Calculated properties

crystal  symmetry  case  functional  remark  heat of formation [eV per atom]  measured
Ta3RhCo4Ir4  P2/m  -  PET-OMat-S (machine-learned potential)  -  -0.5  -
C12H18Cd2Cl4N6S2  P-1  -  HSE06+D3(BJ)  -  -0.3  -
PbSiP2  I-42d  -  HSE  doubtful: it includes the strain energy of another functional's geometry  0.0  -
In6AsS4  Cmcm  -  r²SCAN  doubtful: it relaxed to a cell whose proportions differ from the given one's by over 8%  -0.5  -
C6H12N2S4Sn  C2/c  -  rVV10  -  -0.2  -
Co3CuAl4  Pmmm  -  r²SCAN  -  -0.5  -
Sc5NbRu8In2  P2/m  -  N12  -  -0.4  -
NbSn2  I4/mmm  -  TM  doubtful: it includes the strain energy of another functional's geometry  -0.3  -
La4SbP2Se  P2/m  -  DFT-LDA  -  -1.6  -
IrCo4Ni  P3m1  -  MACE-MPA-0 (machine-learned potential)  -  0.1  -
Nb2W3S2Se8  P3m1  -  HSE  doubtful: it includes the strain energy of another functional's geometry  -0.6  -
Ti5In3  Cmmm  -  r²SCAN  -  -0.2  -
Ag2HgSiS4  Pmn21  -  HSE  -  -0.4  -
ZrNb2WC4  R3m  -  r2SCAN+rVV10  -  -0.6  -
HfTiNi2Si2  R3m  -  DFT-LDA  doubtful: it includes the strain energy of another functional's geometry  -0.9  -
Ga3Al3N4P2  P3m1  -  BEEF-vdW  doubtful: it includes the strain energy of another functional's geometry  -0.6  -
MoSTe  P6_3mc  -  r2SCAN+D3(BJ)  -  -0.6  -
rock-salt HgSe  Fm-3m  started as I4/mmm  PET-OMat-S (machine-learned potential)  -  0.0  HgSe (cubic, F-43m): formation enthalpy -59 kJ/mol
CuAl2S3I  Cm  -  vdW-DF-C09  doubtful: it includes the strain energy of another functional's geometry  -1.0  -
Cs2Ba2STe2  C2/m  -  r²SCAN  -  -1.7  -
UCu2Si2  I4/mmm  -  HSE  doubtful: it includes the strain energy of another functional's geometry  -0.5  -
TaWMoS6  Cm  -  BEEF-vdW  doubtful: it includes the strain energy of another functional's geometry  -0.9  -
GeSc2Te4  R3m  -  DFT-LDA  doubtful: it includes the strain energy of another functional's geometry  -0.8  -
In2AlSbAs2  Imm2  -  PET-OMat-S (machine-learned potential)  -  -0.2  -
Zr2Sn2S5Se3  P3m1  -  PET-OMat-S+D3(BJ) (machine-learned potential)  -  -1.0  -
Ca2Ni4AgBi3  P-4m2  -  GGA-PBEsol  -  -0.2  -
Mg2HgBN3  I4/mmm  -  DFT-LDA  -  -0.7  -
NbNi5  C2/m  -  GAM  -  -0.1  -
Sn2Ge3Te5  Immm  -  r²SCAN  -  -0.1  -
VNbFe4  F-43m  -  r²SCAN  -  0.0  -
NiNb2S4Se2  C2/m  -  r2SCAN+D3(BJ)  -  -1.0  -
dirubidium manganese tetrafluoride  Fmmm  -  DFT-LDA  doubtful: it includes the strain energy of another functional's geometry  -2.7  -